First-principles data

AbA/BcB/CaC/AcA-stacked 4-layer WSe2, stacking written from the bottom layer up, anion sites capitalized by rev-vdW-DF2 (remark: not checked against measurements) => lattice const. (fixed to the 1L value) 3.299 Å, binding energy per pair of adjacent layers 22.66 meV/Å², electrostatic potential of the top vacuum region relative to the bottom one -107.0 mV, out-of-plane 2D polarization (positive upward) -0.947 pC/m
5-layer stack of H-MoTe2 in AbA CaC AbA CaC AbA stacking, stacking written from the bottom layer up, anion sites capitalized by optB86b-vdW (remark: not checked against measurements) => lattice const. (fixed to the 1L value) 3.518 Å, binding energy per pair of adjacent layers 24.92 meV/Å², electrostatic potential of the top vacuum region relative to the bottom one 0.0 mV, out-of-plane 2D polarization (positive upward) 0.000 pC/m
a 5-layer stack of MoS2 in AbA CaC AcA BaB AbA stacking, sites lettered from the bottom, anions in capitals by DFT (LDA) (remark: not checked against measurements) => lattice const. (fixed to the 1L value) 3.120 Å, electrostatic potential of the top vacuum region relative to the bottom one 166.2 mV, out-of-plane 2D polarization (positive upward) 1.472 pC/m
α-In2Se3 bilayer with inward-facing fourfold-coordinated sides along the AcBbA BcCaB → AcBbA CaAbC sliding path, out-of-plane pressure of 0.5 GPa, stacking labeled bottom to top, anions in uppercase by optB86b-vdW (remark: not checked against measurements; a layer's own planes slip at some shifts, so it may keep its form only by symmetry) => lattice const. (fixed to the 1L value) 4.047 Å, shift in the vacuum electrostatic potential step, Δ(V_above − V_below) 25.3 mV, switchable out-of-plane polarization P_2D (half the absolute change in dipole per area) 0.112 pC/m